DFT results

PBE0-D3(BJ) on r²SCAN+rVV10 geometries run on non-crystalline Al2O3, one H2 molecule, energetically preferred site in one glass model, centered 2.08 Å from the nearest atom of the unperturbed network, closest approach H–O at 2.00 Å (remark: not checked against measurements; a learned potential made the glass) finished: solution energy (from the free gas, negative if bound) = 0.10 eV
r²SCAN run on Co at the Σ13 (320)[001] symmetric tilt grain boundary in fcc Cu, one solute atom per 0.69 nm² (remark: only its sign was checked against measurements) finished: Rice-Wang change in the work of separation per solute atom (negative if embrittling) (solute left where the cleavage finds it) = 0.24 eV, change in the work of separation per area (solute left where the cleavage finds it) = 0.06 J/m²
RPBE run on Si at the Σ5 (210)[001] symmetric tilt grain boundary in bcc Mo, one solute atom per 0.89 nm² (remark: only its sign in r2SCAN was checked against measurements) finished: Rice-Wang change in the work of separation per solute atom (negative if embrittling) (solute left where the cleavage finds it) = -0.22 eV
r²SCAN+rVV10//rev-vdW-DF2 run on AlBr2I(ads) → AlBr2(ads) + I(ads) on Al-terminated Al3Ti(110) (remark: this method puts whole depositions too far uphill) finished: reaction energy (each species adsorbed separately) = -0.02 eV
scalar-relativistic r²SCAN run on isolated Mg⁰–Ti⁰ atom pair, lowest electronic state identified finished: energy of the next electron configuration found above the lowest (1.5 Å apart) = 0.06 eV, energy of the next electron configuration found above the lowest (1.6 Å apart) = 0.04 eV, energy of the next electron configuration found above the lowest (1.8 Å apart) = 0.52 eV, energy of the next electron configuration found above the lowest (2 Å apart) = 0.56 eV, energy of the next electron configuration found above the lowest (2.2 Å apart) = 0.34 eV, energy of the next electron configuration found above the lowest (2.4 Å apart) = 0.22 eV
r²SCAN+rVV10 run on (31-40)-plane 180° domain wall of wz-SiC, kinked IDB*, kink spacing 3½ cells, migrating by kink motion, +4% biaxial strain perpendicular to the polar axis finished: mean bond length of Si (inside a domain) = 1.931 Å, mean bond length of Si (at the wall) = 1.925 Å, mean bond length of Si (at the moving wall's transition state) = 1.930 Å
ωB97M-V/C-PCM//B3LYP-D4 with no outer waters and a literature proton hydration energy run on aqueous-phase ligand substitution step [HfCl(OH)5]²⁻ + H⁺ + Cl⁻ ⇄ [HfCl2(OH)4]²⁻ + H2O (remark: not checked against measurements, and ωB97M-V/SMD's mean absolute error on binding constants is 8.1 log units) finished: log10 of the equilibrium constant at 25 °C = 10.4
RPBE//r²SCAN+rVV10 run on amorphous HfO2 film surface carrying 6.7 fluorine atoms per nm², reaction Hf* + F* + Hhfac(g) → Hf(hfac)* + HF(g) at a top Hf atom (originally bonded to 5 F and 1 O), A = 1.19 nm² per surface cell (remark: not checked against measurements; a state may be metastable; one patch of a glass that a learned potential made; the surface is metastable, as it has a lower form) finished: reaction energy of the ligand's uptake = 0.89 eV
r²SCAN run on RhAl (Pm-3m), free-standing 0.96 nm diameter [111] nanowire, 28 atoms per repeat, as Al14Rh14 finished: density of states at the Fermi level = 0.670 states/(eV atom)
B2GP-PLYP-D3(BJ)//ωB97X-D3(BJ) run on Ta(SiH3)F4 → TaF4 + SiH3 (gas phase) (remark: not checked against measurements) finished: bond dissociation energy at 0 K = 2.39 eV
ωB97M-V//ωB97X-D3(BJ) run on gaseous Si(nBu)F3, name: butyltrifluorosilane (remark: not checked against measurements; the ion is at best metastable) finished: anion vertical detachment energy = 1.57 eV
transition-state theory on optB88-vdW//r²SCAN+rVV10 run on bare Ru(0001) surface, reaction [C6H5N]H* + Hf(NMe2)4 → [C6H5N]Hf(NMe2)3* + HNMe2 (Hf(NMe2)4 = tetrakis(dimethylamido)hafnium) at a full inhibitor layer of aniline (bound by aniline → C6H6N* + ½ H2; 1.9 per nm²), 1.57 nm² surface unit cell, gas-phase pressure of 10 Pa (remark: not checked against measurements; with estimated vibrations) finished: log10 of the rate constant of the reaction from the adsorbed state in s⁻¹ (250 °C) = 6.8